Simulation summary

Hf4Rh5In in P4/mmm by r2SCAN meta-GGA → hyperbolic bandwidth 0.00 eV, mean imaginary dielectric constant ε₂ due to interband transitions at wavelengths of 800 to 2500 nm 24
Sr2Au3ZnIn4 in P-4m2 by r2SCAN meta-GGA → hyperbolic bandwidth 0.00 eV, mean imaginary dielectric constant ε₂ due to interband transitions at wavelengths of 800 to 2500 nm 26
TbZn2 in Imma by r2SCAN meta-GGA → hyperbolic bandwidth 0.00 eV, mean imaginary dielectric constant ε₂ due to interband transitions at wavelengths of 800 to 2500 nm 38
Ca5YMg6 in Immm by r2SCAN meta-GGA → hyperbolic bandwidth 0.00 eV, mean imaginary dielectric constant ε₂ due to interband transitions at wavelengths of 800 to 2500 nm 17
Cr2Ni9Sb in P4/mmm by r2SCAN meta-GGA → hyperbolic bandwidth 0.00 eV, mean imaginary dielectric constant ε₂ due to interband transitions at wavelengths of 800 to 2500 nm 51
NiZn3 in P63/mmc by r2SCAN meta-GGA → hyperbolic bandwidth 0.00 eV, mean imaginary dielectric constant ε₂ due to interband transitions at wavelengths of 800 to 2500 nm 21
tetragonal ytterbium dicarbide by r2SCAN meta-GGA → hyperbolic bandwidth 0.00 eV, mean imaginary dielectric constant ε₂ due to interband transitions at wavelengths of 800 to 2500 nm 15
Sc2RhSn6 in Cmmm by r2SCAN meta-GGA → hyperbolic bandwidth 0.00 eV, mean imaginary dielectric constant ε₂ due to interband transitions at wavelengths of 800 to 2500 nm 38